First-principles data

| compound | space group | case | method | energy difference ΔE with respect to the unstrained lattice [meV per atom] | σ (uniaxial, tension positive) [GPa] |
|---|---|---|---|---|---|
| Cl₁₂Cs₄LiNaSb₂ | I4/mmm | -1% uniaxial strain along [001] | DFT (PBEsol) | 0.513 | -0.550 |